| compound | case | theory | remark | result |
|---|---|---|---|---|
| clean Si(001)-2×1 | band of the rock of GeH2 bonded to Ge and Si (mixed with the rock of GeH2 bonded to Ge; motion of the slab's own bonds; one mode per cell) at the reacting site after the step Ge2H6(g) → Ge2H5* + H* (at neighbouring atoms of two dimers in one row (bare Si and bare Si)), 2.4 nm² cell | r2SCAN+rVV10 | not checked against measurements; this method's intensities are noisy on Si and Ge, and weak ones by twofold or more; the product may have lower forms; less sure, as it couples to atoms that were held | I_IR per cell (E ⊥ surface) 0.0 km/mol |
| β-Si₃N₄(0001) surface terminated with 6.0 NH₂ and 6.0 NH per nm² | band of the bend of NH bonded to two Si (mixed with the antisymmetric Si-N stretch of NH bonded to two Si; the 2nd highest in wavenumber of 3 such; one mode per cell) at the reacting site after the step Mo(CO)6 → Mo(CO)5* + CO, 1.5 nm² cell | r2SCAN+rVV10 | not checked against measurements; the product may have lower forms | I_IR per cell (E ⊥ surface) 11 km/mol |
| amorphous SiO₂ with a surface OH density of 4.1 nm⁻² | band of the antisymmetric Si-H stretch of SiH3 bonded to O (one mode per cell) at the reacting site before the step O-H* + O-SiH3* → (O)2SiH2* + H2 (earlier: SiH3(NiPr2) binds at O-H and loses NiPr2 as HNiPr2), 1.5 nm² cell | DFT-PBEsol | not checked against measurements; one small patch, and a learned potential made the glass; rough, from few k-points | integrated IR absorption intensity per cell, summed over both in-plane polarisations 16 km/mol |
| hydroxylated α-Al₂O₃(0001) slab bearing 15.3 bridging OH per square nanometer of surface | band of the bend of CH bonded to two C and Hf (the 2nd highest in wavenumber of 8 such; one mode per cell) at the reacting site after the step O-H* + Hf(MeCp)2Me(OMe) → O-Hf(MeCp)2(OMe)* + CH4, 1.4 nm² cell | DFT-PBEsol | not checked against measurements; the product may have lower forms; rough, from few k-points | integrated IR absorption intensity per cell, summed over both in-plane polarisations 1.5 km/mol |
| Ge(100)-(2×1), with one H on each dimer atom | band of the twist of CH2 bonded to C and N (3 modes per cell) at the reacting site after the step Ge-H* + Hf(NEtMe)4 → Ge-Hf(NEtMe)3* + HNEtMe, 1.3 nm² cell | DFT-PBEsol | not checked against measurements; the product may have lower forms; rough, from few k-points | integrated IR absorption intensity per cell, summed over both in-plane polarisations 10 km/mol |
| clean monoclinic HfO₂(1̄11) surface | band of the Mo-Cl stretch of Cl bonded to Mo (one mode per cell) at the reacting site after the step MoO2Cl2 → MoO2Cl* + Cl*, 1.3 nm² cell | DFT-PBEsol | not checked against measurements; the product may have lower forms | I_IR per cell (E ⊥ surface) 39 km/mol |